formula & space group & system & method & remark & result \\
\hline
V5MoC4 & P4/m & - & GFN1-xTB (tight binding) & - & bulk modulus 168 GPa \\
ScSeO & #2 & - & r²SCAN & doubtful & longitudinal speed of sound in a polycrystal 4.283 km/s \\
AuCaAs & #187 & - & HSE06 & - & density of states within about 0.2 eV of the Fermi level 0.177 states/eV per atom; mean Fermi velocity 5.778 10⁵ m/s \\
CuRh$_{2}$NbTi & #40 & - & MACE-MPA-0 (machine-learned potential) & - & volume 15.7 Å³/atom \\
Re$_{5}$Si & #65 & using the Re$_{5}$Ga cell parameters & HSE06 & - & calculated band gap 0.00 eV \\
Ti$_{4}$VS$_{6}$Se$_{4}$ & #156 & using the VSn$_{4}$S$_{6}$Se$_{4}$ cell parameters & PBEsol+DMFT & - & largest lasting moment of a d shell in the paramagnet 1.443 μB; largest instantaneous moment of a d shell 2.134 μB; mass enhancement of the quasiparticles 2.471 \\
PtCu5Al4 & P3m1 & - & HSE06 & doubtful & density of states within about 0.2 eV of the Fermi level 0.346 states/eV per atom \\
In5AsSb4 & I-4 & - & PBEsol & - & lowest optical phonon at the zone centre (negative if imaginary) 47.02 cm⁻¹ \\